crystal & symmetry & method & powder SHG coefficient [pm/V] & maximum second-order NLO coefficient d for co-polarized fundamental and SH waves [pm/V] & Miller's delta [pm/V] \\
\hline
hexagonal BeLiKF$_{4}$ & P6$_{3}$ & r²SCAN & 0.10 & 0.17 & 0.206 \\
triclinic Nb$_{2}$Sr$_{6}$O$_{11}$ & P1 & r²SCAN & 0.60 & 0.95 & 0.029 \\
tetragonal AlGaZnTe$_{4}$ & I$\bar{4}$ & r²SCAN & 60.8 & 83.1 & 0.158 \\
β-BeO$_{2}$H$_{2}$ & - & r²SCAN & 0.34 & 0.46 & 0.122 \\
SrBi2SnO6 & R3 & r²SCAN & 7.08 & 9.77 & 0.104 \\
orthorhombic AgNO$_{2}$ & Imm2 & r²SCAN & 12.8 & 21.7 & 0.410 \\
rhombohedral ordered Hg$_{0.2}$Cd$_{0.8}$S & R3m & r²SCAN & 24.3 & 35.0 & 0.174 \\
KZnAs & P-6m2 & r²SCAN & 74.2 & 108 & 0.195 \\